Simulation summary

- reaction H2* → 2 H* on Al-terminated θ-CuAl2(001) precovered with 15.7 Al per nm², slab cell with a surface area of 1.46 nm²: rev-vdW-DF2 (remark: this method missed its lab check on clean surfaces' barriers; the surface itself rearranges) reverse activation barrier from the separately adsorbed products 0.83 eV, energy of the transition state relative to the gas-phase reactant 0.67 eV, energy of the transition state less that on the clean surface, both relative to the gas 0.09 eV
- Cu GB diffusion in fcc Al (along the Σ3(111)[1-10] STGB): PBEsol (remark: the same calculation in r2SCAN missed its lab check) segregation energy from its most stable site in bulk Al (negative if bound) 0.01 eV
- atomic N adsorbed on TiN(111), with a full layer of NH in the places of the next N, coverage 1.08 per nm²: rev-vdW-DF2 (remark: not checked against measurements; an idealized termination; a bond of the surface opens) adsorption energy (negative if bound) -3.77 eV, adsorption energy (against half a free N2 molecule) 1.39 eV
- tetragonal (P42/nmc) Hf0.5Zr0.5O2 with Sr on 3.12% of the cation sites and compensating vacancies on 1.56% of the O sites, clamped to the polar phase's (111) plane at -1% biaxial strain, in its own lowest orientation, one quasi-random Zr16Hf15SrO63 cell: r2SCAN+rVV10 (remark: the tetragonal cell is distorted, and is tetragonal only on average) density 8.084 g/cm³, effective polar phonon frequency 248 cm-1
- reaction Al(CH2CHCH2)(N(CH3)2)2* → Al(CH2CHCH2)(N(CH3)2)* + N(CH3)2* on Al/Co-terminated CoAl(110): r2SCAN+rVV10//rev-vdW-DF2 (remark: the same calculation in rev-vdW-DF2 missed its lab check; the slab's lower magnetic state isn't used) energy of the transition state relative to the gas-phase reactant -3.33 eV
- O_Si defect in the topmost plane of the Si-terminated (111) surface of NiSi$_2$, O moves off-site on relaxation: r2SCAN+rVV10 on rescaled rev-vdW-DF2 geometries (remark: the same calculation in rev-vdW-DF2 missed its lab check on pure metals) substitution energy (O taken from gaseous H2O minus H2, Si returned to solid Si) 1.20 eV, segregation energy (from the like site 4.6 Å deep, negative if this site is favored) -0.53 eV
- the gas-phase dissociative electron attachment e⁻ + TaF4(SMe) → TaF3(SMe) + F⁻: ωB97M-V//ωB97X-D3(BJ) (remark: not checked against measurements) thermochemical threshold energy at 0 K 2.57 eV
- hexagonal SiC (4H, P6₃mc) with 3.0×10²¹ P atoms/cm³ occupying 6.25% of the Si positions, periodic supercell, dopant charge state q = 0, k site next to 4 C, undoped r2SCAN cell parameters, site point group 3m, SOC not included: LAK on r2SCAN geometries (remark: the same calculation in HSE06 missed its lab check; another form is close in energy, and other methods may prefer it) optical effective mass along c (undoped host with as many electrons in rigid bands) 1.39 m_e, optical effective mass perpendicular to c (undoped host with as many electrons in rigid bands) 0.398 m_e
- anation of [ZnF(H$_2$O)$_5$]⁺ by F⁻ to yield [ZnF$_2$(H$_2$O)$_4$] and H$_2$O in aqueous medium: ωB97M-V/SMD//B3LYP-D4 with 12 explicit outer waters plus a DLPNO-CCSD(T) correction found without them (remark: the same calculation in ωB97M-V/SMD missed its lab check; the method's mean absolute error on like measurements is 2.3 log units) log10 of the binding constant at 25 °C 1.3
- β-Si3N4 (space group P63/m), interstitial Li, charge +1, no free-carrier scattering, 1e20 defects/cm³, averaged over directions: HSE06 (partly with r2SCAN force constants) + T-matrix and Boltzmann transport (remark: the same calculation in r2SCAN missed its lab check on dopants that give free carriers; the defect's scattering is probably a little low; this method makes the pure crystal's conductivity far too high; rough, as an atom is too loosely held to be harmonic) lattice thermal conductivity at 200 K 294 W/(m K), lattice thermal conductivity at 400 K 122 W/(m K), lattice thermal conductivity at 600 K 75.0 W/(m K)
- gas-phase reaction MoO2I2 + H2 → MoO2HI + HI: CCSD(T)//ωB97M-V (remark: not checked against measurements) activation enthalpy at 298 K (one step, from separated reactants) 148.6 kJ/mol
- S substituting for Si at the coincidence interface of B20 CoSi(001) with O-terminated α-quartz SiO2(0001), one solute atom per 1.54 nm², matched at 8:7 surface cells, rotated by 0°, SiO2 strained by 2.9% and 1.8%: PBEsol (remark: the same calculation in r2SCAN missed its lab check; an idealized interface, with no sites tried inside the SiO2; the partner has distorted; the host has moments that may be an artifact; the interface was relaxed in a higher electronic state; the conductor would break within itself first; the fracture surfaces are metastable; the bare oxygen-rich face may have a lower form) Rice-Wang change in the work of separation per solute atom (negative if embrittling) (solute on the CoSi fracture surface) -1.61 eV
- reaction Ti(N(CH3)2)2(CH3)Cl* + H* → Ti(N(CH3)2)2Cl* + CH4* on Al-terminated Al3Ti(110): RPBE//rev-vdW-DF2 activation barrier from the separately adsorbed reactants 0.58 eV
- AlCl3 adsorbed on fluorinated bixbyite In2O3(111), with 10.1 F per nm², coverage 0.56 per nm², intact: r2SCAN+rVV10 (remark: one of several forms of this termination; a bond of the surface opens) deformation energy of the surface 1.04 eV, deformation energy of the adsorbate 0.82 eV, interaction energy of the deformed adsorbate and surface -4.74 eV, nonlocal dispersion term of the adsorption energy -0.36 eV, zero-point energy change on adsorption 0.04 eV, highest harmonic wavenumber of the adsorbate 687 cm-1
- cluster of 3 W atoms on a MoTe$_2$ monolayer, energetically preferred 3D or upright adsorption geometry: r2SCAN+rVV10 shortest W-W distance within the cluster 2.29 Å, shortest distance to a surface Te atom 2.82 Å, net Bader charge on the cluster 0.59 e, net Hirshfeld spin moment on the cluster 0.5 μB, adhesion energy against the free cluster frozen in this shape (positive if bound) 2.96 eV
- single Mo adatom on Cu(111) with Zr in a quarter of its top layer: transition-state theory on r2SCAN+rVV10 (remark: not checked against measurements; the added element's arrangement is assumed) rate per path of hopping in the easiest direction (25 °C) 5.8e+10 s⁻¹
- B1 TiN (001)–FCC Al (111) contact, listed bottom to top, 10:12 surface-cell match, strain ≤ 3%, close-packed rows parallel: r2SCAN (remark: an idealized interface) net Bader charge per area of the lower TiN -4.9 e/nm², net Bader charge per area of the upper Al 4.9 e/nm²
- monoclinic gallium oxide, substitutional Si on the Ga site (Si$_{\mathrm{Ga}}$), 4i lattice site, nearest-neighbour shell of 4 O atoms, mean separation 1.85 Å: HSE06 + a hydrogenic model with r2SCAN's band mass (remark: the host's gap may be too narrow; this method missed its lab check) transition level above valence band (+1/0) 4.19 eV, transition level below conduction band (+1/0) 0.03 eV; vs experiment: Ga2O3 (β, C2/m): defect level below the conduction band = 28.5 meV, or 0.0285 eV (single crystal, for Si, donor, donor density 1.43e17 cm-3, CZ bulk, temperature-dependent Hall effect)
- polar orthorhombic (Pca21) ZrO2 with V on 12.5% of the cation sites and compensating vacancies on 3.12% of the cation sites, stress-free, one quasi-random Zr27V4O64 cell, single domain, axis 1 the long one and 3 along the polarization as counted from fluorite: LDA (remark: not checked against measurements) piezoelectric constant d33,f of a clamped film (along c) -5.34 pm/V
- amorphous In-Ga-Zn oxide (In:Ga:Zn = 1:3:6), H atom (neighbours Ga at 1.58 Å (which has 3 O), Zn at 2.02 Å (3 O), Zn at 2.12 Å (4 O); nearest O at 2.38 and 2.72 Å) at an O vacancy holding one H (charge 0; as H on metal; the missing O was bonded to 1 Ga and 3 Zn; nearest metals Ga at 1.8 Å, Zn at 2.0 Å, Zn at 2.0 Å, Zn at 2.6 Å and In at 3.3 Å): r2SCAN (remark: not checked against measurements; a learned potential made the glass; this form is never the stable one in HSE06) isotropic ¹H hyperfine coupling 3.1 MHz, principal ¹H hyperfine value (smallest in size) 2.0 MHz, principal ¹H hyperfine value (middle in size) 2.2 MHz, principal ¹H hyperfine value (largest in size) 5.1 MHz
- H atom transfer from adsorbed CH$_3$CH to the Si-terminated C54-TiSi$_2$(111) surface, leaving CH$_2$CH*: harmonic transition-state theory on optB88-vdW//rev-vdW-DF2 (remark: the same calculation in rev-vdW-DF2 missed its lab check on barriers) log10 of the forward rate constant in s⁻¹ (200 °C) 7.0, log10 of the forward rate constant in s⁻¹ (300 °C) 8.0, log10 of the forward rate constant in s⁻¹ (400 °C) 8.7, log10 of the backward rate constant in s⁻¹ (300 °C, per site at unit coverages) 7.7
- Ta3N5 (space group Cmcm), interstitial Cl, with the pure elements as reservoirs: HSE06 (remark: a lower state may be missing; not checked against measurements) formation energy with Fermi level in mid gap 2.11 eV, most stable charge with Fermi level in mid gap -1 e, formation energy with Fermi level at valence band top (charge +1) 1.39 eV, formation energy with Fermi level at valence band top (charge -1) 3.25 eV
- Ga-substituted AlN in the layered hexagonal phase, kept flat, with Ga at 83.3% cation-site occupancy, zero stress, one Ga$_{40}$Al$_8$N$_{48}$ special quasirandom structure (SQS): HSE06 on r2SCAN+rVV10 geometries (remark: this method missed its lab check) calculated band gap (counting any defect levels) 3.01 eV
- EI fragmentation of gaseous Ag(CO) to Ag⁺ (Ag(CO) + e⁻ → Ag⁺ + CO + 2e⁻): r2SCAN-D4//ωB97X-D3(BJ) (remark: not checked against measurements) thermochemical threshold energy at 0 K 7.98 eV
- unmodified tungsten (110), ordered monolayer of the alkyne C14H26 (R-C≡CH → RCC* + ½ H2, R = dodecyl), 4.72 molecules/nm², 1 per cell: r2SCAN+rVV10 on rev-vdW-DF2 geometries (remark: this kind of calculation missed its lab check; such changes were mostly too negative) change in work function on coating -1.25 eV
- electron-impact fragmentation of SiHClI$_2$ gas into the cation SiClI$_2$⁺ and the atomic anion H⁻: r2SCAN-D4//ωB97X-D3(BJ) (remark: not checked against measurements) thermochemical threshold energy at 0 K 10.23 eV
- HN(CH$_3$)$_2$(ads) on CoSi$_2$(110) with Co/Si termination: RPBE//rev-vdW-DF2 (remark: the same calculation in rev-vdW-DF2 missed its lab check) adsorption energy (negative if bound) -0.51 eV, formation energy (against CH4(g), NH3(g) and H2(g)) 1.68 eV
- amorphous In-Ga oxide (In:Ga = 1:5), H atom (neighbours Ga at 1.58 Å (which has 2 O); nearest O at 2.60 and 2.69 Å) at an O vacancy holding one H (charge 0; as H on metal; the missing O was bonded to 3 Ga; nearest metals Ga at 1.8 Å, Ga at 2.1 Å, Ga at 2.3 Å, Ga at 3.2 Å and Ga at 3.3 Å): r2SCAN (remark: not checked against measurements; a learned potential made the glass; it may ionize in a larger cell; this form is never the stable one in HSE06) isotropic ¹H hyperfine coupling 85.3 MHz, principal ¹H hyperfine value (smallest in size) 82.8 MHz, principal ¹H hyperfine value (middle in size) 83.9 MHz, principal ¹H hyperfine value (largest in size) 89.1 MHz
- In-Ga-Zn oxide (amorphous, 1:1:2 metal atomic ratio), O atom (bonded to 2 In, 1 Ga and 1 Zn at 1.86 to 2.23 Å), quenched structure 5, no defects: LAK on r2SCAN geometries (remark: such values missed their lab check; a learned potential made the glass; the sign means little, as η is near 1) quadrupole coupling C_Q of ¹⁷O -2.57 MHz
- gas-phase reaction Rh(Me-amd)(cod) + H2 → RhH(cod) + HMe-amd, Me-amd: N,N'-dimethylacetamidinato, cod: 1,5-cyclooctadiene: ωB97M-V//PBE0-D3(BJ) (remark: not checked against measurements; the saddle lies below the separated products; oxidative addition wasn't searched) activation enthalpy at 298 K (one step, from separated reactants) 71.1 kJ/mol, Gibbs energy of activation at 298 K and 1 bar (one step, from separated reactants) 110 kJ/mol, Gibbs energy of activation at 500 K and 1 bar (one step, from separated reactants) 136 kJ/mol, Gibbs energy of activation at 700 K and 1 bar (one step, from separated reactants) 163 kJ/mol
- dissociation of adsorbed SiN into adsorbed N and Si on Si-terminated tetragonal MoSi$_2$(112): harmonic transition-state theory on rev-vdW-DF2 (remark: this method missed its lab check on barriers; the surface itself rearranges; the saddle has no imaginary mode on a rigid slab) log10 of the forward rate constant in s⁻¹ (200 °C) 7.0, log10 of the forward rate constant in s⁻¹ (300 °C) 8.1, log10 of the forward rate constant in s⁻¹ (400 °C) 8.8, log10 of the backward rate constant in s⁻¹ (300 °C, per site at unit coverages) 8.3
- T-phase (P42/nmc) Hf$_{0.5}$Zr$_{0.5}$O$_2$ (100) film with 8 layers of metal ions and vacuum on both sides, indices based on a 3.6 × 3.6 × 5.2 Å unit cell, alternating Hf/Zr layers, 3 NH substituted for O per 37 Å² on each side: r2SCAN+rVV10 (remark: not checked against measurements; it may have no barrier to the lower form; only metastable) surface stress along the cell's 5.18 Å edge (positive if tensile) -0.08 N/m, surface stress perpendicular to the cell's 5.18 Å edge (positive if tensile) 7.19 N/m, magnitude of the shear surface stress along the cell's 5.18 Å edge 0.06 N/m